Calculated properties

According to r2SCAN, CsLi3Te2 (C2/m) has a bulk modulus B of 17 GPa.
At the r2SCAN level, Rb3Ta(O2)4 (I-42m) shows a bulk modulus B of 34 GPa.
According to r2SCAN, Ru2Ba3O9 (R-3c) has a bulk modulus B of 79 GPa.
At the r2SCAN+rVV10 level, Sc3SbO (Pm-3m) shows a bulk modulus B of 112 GPa.
At the r2SCAN+rVV10 level, Bi4Zn2Sr3 (C2/m) shows a bulk modulus B of 36 GPa.
According to r2SCAN, Bi4ThY3 (Cmmm) has a bulk modulus B of 63 GPa.
At the r2SCAN+rVV10 level, Ag2CeK2S4 (C2/m) shows a bulk modulus B of 41 GPa.
According to r2SCAN, CoMo2B2 (Immm) has a bulk modulus B of 327 GPa.
According to r2SCAN+rVV10, thiospinel CuIr2S4 (Fd-3m) has a bulk modulus B of 131 GPa.
At the r2SCAN+rVV10 level, BeZn3S4 (I-42m) shows a bulk modulus B of 85 GPa.
At the r2SCAN+rVV10 level, Cu2SiTe3 (Cmc21) shows a bulk modulus B of 61 GPa.
According to r2SCAN+rVV10, ZrAgKTe3 (Cmcm) has a bulk modulus B of 30 GPa.
At the r2SCAN level, Gd3SbO7 (Cmcm) shows a bulk modulus B of 165 GPa.
According to PBEsol, LiCa3Ga3 (C2/m) has a bulk modulus B of 36 GPa.
According to r2SCAN+rVV10, In5ZnHo (P4/mmm) has a bulk modulus B of 59 GPa.
At the r2SCAN level, GaRuCo2 (Fm-3m) shows a bulk modulus B of 209 GPa.
At the r2SCAN level, Zn3WN4 (Pmn21) shows a bulk modulus B of 162 GPa.
According to r2SCAN, BiSc4S2 (R-3m) has a bulk modulus B of 77 GPa.
At the r2SCAN+rVV10 level, Bi2CoY6 (Imm2) shows a bulk modulus B of 59 GPa.
According to r2SCAN, Al2ZnHf (Cmcm) has a bulk modulus B of 112 GPa.
At the r2SCAN level, Sc4SbTe3 (P63/mmc) shows a bulk modulus B of 68 GPa.
According to r2SCAN+U, 3R-RhCuO2 has a bulk modulus B of 180 GPa.
According to r2SCAN+rVV10, Sr2Bi2O2S3 (C2/m) has a bulk modulus B of 53 GPa.
At the r2SCAN level, Ga2Pd2Ca3 (Pbcm) shows a bulk modulus B of 59 GPa.
At the r2SCAN level, GaSrSbO5 (P-1) shows a bulk modulus B of 102 GPa.
According to r2SCAN+U, V4MnCoO12 (C2/m) has a bulk modulus B of 67 GPa.
At the r2SCAN+U level, FeCaNa3O4 (P-1) shows a bulk modulus B of 60 GPa.
At the r2SCAN+rVV10 level, BeCd3Te4 (P-43m) shows a bulk modulus B of 46 GPa.
According to r2SCAN, Sc2SnP (R-3m) has a bulk modulus B of 81 GPa.
According to r2SCAN+rVV10, AgYBaSe3 (Cmcm) has a bulk modulus B of 51 GPa.
According to r2SCAN, Ca3CdO4 (Imm2) has a bulk modulus B of 99 GPa.
According to r2SCAN, CsMgNbO4 (F-43m) has a bulk modulus B of 64 GPa.